First-principles data

- methyl-functionalized amorphous SiO2 (model of SiOCH) with 2.8 Si-CH3/nm² and 1.4 OH/nm², reaction O-[C4H12NSi]* + Ru(EtCp)2 → O-Ru(EtCp)* + [C4H12NSi]EtCp (Ru(EtCp)2 = bis(ethylcyclopentadienyl)ruthenium) at a full inhibitor layer of bis(dimethylamino)dimethylsilane (bound by SiMe2(NMe2)2 + H* → SiC4H12N* + C2H7N; 0.7 per nm²), lateral cell area 1.45 nm², under 10 Pa of gas: transition-state theory on optB88-vdW//r²SCAN+rVV10 (remark: not checked against measurements; a higher saddle may lie on the way; from a constrained structure, not a true saddle; one patch of a glass that a learned potential made; the slab may have a lower form; with estimated vibrations) log10 of the net rate per site in s⁻¹ at 150 °C, ignoring competing reactions -36.3, log10 of the net rate per site in s⁻¹ at 250 °C, ignoring competing reactions -28.9, log10 of the net rate per site in s⁻¹ at 350 °C, ignoring competing reactions -24.2
- non-crystalline Si3N4 with 4.3 surface NH2 and 4.3 surface NH per square nanometer, reaction N-H* + MoO2Cl2 → N-MoO2Cl* + HCl at a full inhibitor layer of pinacolborane (bound by HBpin + H* → BC6H12O2* + H2; 1.7 per nm²), less one molecule per cell,, lateral cell area 1.16 nm², under 10 Pa of gas: transition-state theory on optB88-vdW//r²SCAN+rVV10 (remark: not checked against measurements; its edge-sharing tetrahedra may be unusually reactive; one patch of a glass that a learned potential made; the slab has a lower form; with estimated vibrations) log10 of the net rate per site in s⁻¹ at 250 °C, ignoring competing reactions 1.1, log10 of the net rate per site in s⁻¹ at 400 °C, ignoring competing reactions 2.0, log10 of the net rate per site in s⁻¹ at 550 °C, ignoring competing reactions 1.6
- W (110), bare, reaction [S]* + HfI4 → I* + [S]HfI3* at a full inhibitor layer of butanethiol (bound by BuSH → C4H9* + S* + ½ H2; 2.7 per nm²), lateral cell area 1.48 nm², under 10 Pa of gas: transition-state theory on rev-vdW-DF2//r²SCAN+rVV10 (remark: not checked against measurements; the product can fall back, so it assumes a further step that takes 1 s; with estimated vibrations) log10 of the net rate per site in s⁻¹ at 150 °C, ignoring competing reactions -7.2, log10 of the net rate per site in s⁻¹ at 250 °C, ignoring competing reactions -8.6, log10 of the net rate per site in s⁻¹ at 350 °C, ignoring competing reactions -9.5
- amorphous Al2O3 with 7.2×10¹⁴ OH/cm², reaction O-[C2H5]* + MoO2Cl2 → O-MoOCl2(O[C2H5])* at a full inhibitor layer of iodoethane (bound by EtI + H* → C2H5* + HI; 4.5 per nm²), less one molecule per cell,, lateral cell area 1.11 nm², under 10 Pa of gas: transition-state theory on r²SCAN+rVV10 (remark: not checked against measurements; one patch of a glass that a learned potential made; the slab has a lower form; with estimated vibrations) log10 of the net rate per site in s⁻¹ at 250 °C, ignoring competing reactions -15.3, log10 of the net rate per site in s⁻¹ at 400 °C, ignoring competing reactions -12.0, log10 of the net rate per site in s⁻¹ at 550 °C, ignoring competing reactions -10.0
- hydroxylated m-ZrO2(-111) with 4.5 × 10¹⁴ bridging OH/cm², reaction Ru(dmbd)(CO)3 → RuC9H10O3* (in which its C bonds to the surface's O; Ru(dmbd)(CO)3 = tricarbonyl(2,3-dimethylbutadiene)ruthenium), lateral cell area 1.33 nm², under 10 Pa of gas: transition-state theory on rev-vdW-DF2//r²SCAN+rVV10 (remark: this method missed its lab check on sticking probabilities; the product can fall back, so it assumes a further step that takes 1 s; with estimated vibrations) log10 of the net rate per site in s⁻¹ at 150 °C, ignoring competing reactions -11.5, log10 of the net rate per site in s⁻¹ at 250 °C, ignoring competing reactions -12.4, log10 of the net rate per site in s⁻¹ at 350 °C, ignoring competing reactions -13.0, log10 of the net rate per site in s⁻¹ at 450 °C, ignoring competing reactions -13.5
- amorphous HfO2 with 6.7 OH per nm², reaction O-H* + HfCpCl3 → O-Hf(C5H5)Cl2* + HCl (HfCpCl3 = trichloro(cyclopentadienyl)hafnium) at a full inhibitor layer of bis(dimethylamino)dimethylsilane (bound by SiMe2(NMe2)2 + H* → SiC4H12N* + C2H7N; 1.7 per nm²), 1.19 nm² cell, gas at 10 Pa: transition-state theory on HSE06-D3(BJ)//r²SCAN+rVV10 (remark: not checked against measurements; from a constrained structure, not a true saddle; one patch of a glass that a learned potential made; with estimated vibrations) log10 of the net rate per site in s⁻¹ at 150 °C, ignoring competing reactions -7.1, log10 of the net rate per site in s⁻¹ at 250 °C, ignoring competing reactions -5.6, log10 of the net rate per site in s⁻¹ at 350 °C, ignoring competing reactions -4.6
- Ru (0001), bare, reaction [C5HF6O2]* + HfCl4 → Cl* + [C5HF6O2]HfCl3* at a full inhibitor layer of hexafluoroacetylacetone (enol) (bound by Hhfac → C5HO2F6* + ½ H2; 2.5 per nm²), lateral cell area 1.57 nm², under 10 Pa of gas: transition-state theory on r²SCAN+rVV10 (remark: not checked against measurements; from a constrained structure, not a true saddle; the product can fall back, so it assumes a further step that takes 1 s; the top may be a constrained point on the way into the layer; with estimated vibrations) log10 of the net rate per site in s⁻¹ at 150 °C, ignoring competing reactions -7.8, log10 of the net rate per site in s⁻¹ at 250 °C, ignoring competing reactions -8.8, log10 of the net rate per site in s⁻¹ at 350 °C, ignoring competing reactions -9.5
- Cu2O(100) with 5.6×10¹⁴ cm⁻² bridging OH (copper native oxide model), reaction C2H5O* → C2H4 + OH* at a full inhibitor layer of ethanol (bound by EtOH + OH* → C2H5O* + H2O; 5.6 per nm²), simulation cell cross-section 1.43 nm²: transition-state theory on r²SCAN+rVV10 (remark: this method missed its lab check on layers' densities and losses) log10 of the net rate per site in s⁻¹ at 150 °C, ignoring competing reactions -13.5, log10 of the net rate per site in s⁻¹ at 250 °C, ignoring competing reactions -8.3, log10 of the net rate per site in s⁻¹ at 350 °C, ignoring competing reactions -4.8, log10 of the net rate per site in s⁻¹ at 450 °C, ignoring competing reactions -2.3
- amorphous TiO2 with 4.1×10¹⁴ OH/cm², reaction O-[C5H13O2Si]* + MoCl5 → O-MoCl4* + [C5H13O2Si]Cl at a full inhibitor layer of trimethoxy(propyl)silane (bound by Si(nPr)(OMe)3 + H* → SiC5H13O2* + CH4O; 2.0 per nm²), lateral cell area 1.46 nm², under 10 Pa of gas: transition-state theory on r²SCAN+rVV10 (remark: not checked against measurements; an unconfirmed saddle; one patch of a glass that a learned potential made; with estimated vibrations) log10 of the net rate per site in s⁻¹ at 250 °C, ignoring competing reactions -9.2, log10 of the net rate per site in s⁻¹ at 400 °C, ignoring competing reactions -7.5, log10 of the net rate per site in s⁻¹ at 550 °C, ignoring competing reactions -6.4
- amorphous Ta2O5 with 4.7×10¹⁴ OH/cm², reaction [C2H5O]* + Ru(EtCp)2 → EtCp* + [C2H5O]Ru(EtCp) (Ru(EtCp)2 = bis(ethylcyclopentadienyl)ruthenium) at a full inhibitor layer of ethanol (bound by EtOH + OH* → C2H5O* + H2O; 4.7 per nm²), less one molecule per cell,, lateral cell area 1.27 nm², under 10 Pa of gas: transition-state theory on r²SCAN+rVV10 (remark: not checked against measurements; no saddle was found; one patch of a glass that a learned potential made; the products lie above the transition state; the slab has a lower form; with estimated vibrations) log10 of the net rate per site in s⁻¹ at 150 °C, ignoring competing reactions -26.7, log10 of the net rate per site in s⁻¹ at 250 °C, ignoring competing reactions -20.9, log10 of the net rate per site in s⁻¹ at 350 °C, ignoring competing reactions -17.0
- clean TiSi2(001) with the C54 structure, reaction Hf(NMe2)4 → C8H23HfN4* + H* (by C-H scission; Hf(NMe2)4 = tetrakis(dimethylamido)hafnium) at a full inhibitor layer of 3-hexyne (bound by hexyne → C6H9* + H*; 2.6 per nm²), lateral cell area 1.57 nm², under 10 Pa of gas: transition-state theory on optB88-vdW//r²SCAN+rVV10 (remark: not checked against measurements; a product has no bond to the surface, and might desorb; assumes that the H is carried off; the slab has a lower form; with estimated vibrations) log10 of the net rate per site in s⁻¹ at 150 °C, ignoring competing reactions -17.0, log10 of the net rate per site in s⁻¹ at 250 °C, ignoring competing reactions -15.2, log10 of the net rate per site in s⁻¹ at 350 °C, ignoring competing reactions -13.9
- bare (100) face of TiN, reaction Ru(dmbd)(CO)3 → Ru(CO)3* + dmbd* (Ru(dmbd)(CO)3 = tricarbonyl(2,3-dimethylbutadiene)ruthenium) at a full inhibitor layer of butylphosphonic acid (bound by BuPO3H2 → PC4H10O3* + ½ H2; 5.6 per nm²), less one molecule per cell,, lateral cell area 1.78 nm², under 10 Pa of gas: transition-state theory on rev-vdW-DF2//r²SCAN+rVV10 (remark: not checked against measurements; a surface atom is drawn up, over an unknown barrier; from a constrained structure, not a true saddle; its electronic state is in doubt; the final products' energy is unknown; the top may be a constrained point on the way into the layer; with estimated vibrations) log10 of the net rate per site in s⁻¹ at 150 °C, ignoring competing reactions -95.8, log10 of the net rate per site in s⁻¹ at 250 °C, ignoring competing reactions -78.0, log10 of the net rate per site in s⁻¹ at 350 °C, ignoring competing reactions -65.9
- Mo (110), bare, reaction HfCp(NMe2)3 → C11H22HfN3* + H* (by C-H scission; HfCp(NMe2)3 = (cyclopentadienyl)tris(dimethylamido)hafnium), lateral cell area 1.12 nm², under 10 Pa of gas: transition-state theory on optB88-vdW//r²SCAN+rVV10 (remark: r2SCAN+rVV10 missed its lab check on sticking probabilities; crowded by its periodic images) log10 of the net rate per site in s⁻¹ at 150 °C, ignoring competing reactions 4.1, log10 of the net rate per site in s⁻¹ at 250 °C, ignoring competing reactions 4.1, log10 of the net rate per site in s⁻¹ at 350 °C, ignoring competing reactions 4.0, log10 of the net rate per site in s⁻¹ at 450 °C, ignoring competing reactions 4.0
- model of the native oxide film on cobalt, wurtzite CoO(0001) with bridging OH at a surface density of 5.7 nm⁻², reaction OH* + H2 → H* + H2O, lateral cell area 1.40 nm², under 10 Pa of gas: transition-state theory on rev-vdW-DF2//r²SCAN+rVV10 (remark: r2SCAN+rVV10 missed its lab check on barriers; this method nearly closes the oxide's gap; with estimated vibrations) log10 of the net rate per site in s⁻¹ at 150 °C, ignoring competing reactions -5.4, log10 of the net rate per site in s⁻¹ at 250 °C, ignoring competing reactions -3.2, log10 of the net rate per site in s⁻¹ at 350 °C, ignoring competing reactions -1.7, log10 of the net rate per site in s⁻¹ at 450 °C, ignoring competing reactions -0.7